First-principles data

Compound & Symmetry & System & Theory & Remark & Result \\
\hline
W2TiMoS8 & Pmm2, #25 & - & GFN1-xTB (tight binding) & doubtful: it relaxed to a cell whose proportions differ from the given one's by over 8% & density of states N(E) averaged over approximately EF ± 0.4 eV 0.359 states/eV per atom \\
stannite Cu2ZnGeSe4 & I-42m & Sn substituting for Zn, 1 in 4 & r²SCAN & - & cell length a 5.687 Å; c-axis lattice parameter 11.14 Å; average distance from the dopant site to its 4 nearest neighbors 2.795 Å; ΔV_atom/V_atom 3.438 % \\
δ-FeAl3Si2 & Pbcn, #60 & substitutional Co on the Fe site, site fraction 1/4 & SevenNet-0 (machine-learned potential) & - & substitutional energy 0.2 eV \\
MgZnTe2 & Pnma, #62 & (100) facet, t_film = 11.2 Å & r²SCAN & - & surface energy γ 0.3 J m-2 \\
Sr3As2 & Immm, #71 & (100) facet, t_film = 9.1 Å & PBEsol & - & surface energy γ 0.7 J m-2 \\
Nb5MoSn2 & P-4m2 & V substituting for Nb (site 1 of 2), 20% V & PBEsol & - & density of states N(E) averaged over approximately EF ± 0.4 eV 1.050 states/eV per atom \\
NbSn2PtS8 & P2/m & sheet, 2 layers & r2SCAN+D3(BJ) & doubtful & density of states N(E) averaged over approximately EF ± 0.2 eV 0.297 states/eV per atom \\
In2Al5P3Sb4 & Cm, #8 & - & r²SCAN & - & computed width of the largest electronic gap close to EF 0.225 eV; computed energy gap between occupied and unoccupied states 0.225 eV \\
CoNi2Al2 & - & (001) film, about 7 Å thick (on the ordered crystal's own axes) & HSE06 & - & computed bandgap 0.0 eV \\
SrIn5 & P6/mmm & (11-20) surface, 10.3 Å film & r2SCAN+SOC & - & computed bandgap 0.0 eV \\
Hf4Ti4C5 & R3m & - & PBEsol & - & density of states N(E) averaged over approximately EF ± 0.4 eV 0.468 states/eV per atom \\
Rh4NiIn5 & P4/mmm, #123 & (110) facet, t_film = 8.8 Å & PBEsol & - & surface energy γ 1.3 J m-2 \\
Pd2PtZn2O8 & C2/m, #12 & - & PBEsol & - & volume 11 Å³ per atom \\
Sr5Ga9 & R-3m, #166 & substitutional K on the Sr site (16-fold site), site fraction 1/10 & vdW-DF-C09 & doubtful: it includes the strain energy of another functional's geometry & substitutional energy 1.2 eV \\
Ru5Ir6Co & Immm & - & r²SCAN & - & volume 14 Å³ per atom \\
Hf2ZrC2 & R-3m, #166 & substitutional N on the C site, site fraction 1/14 & HSE06 & - & density of states N(E) averaged over approximately EF ± 0.4 eV 0.387 states/eV per atom \\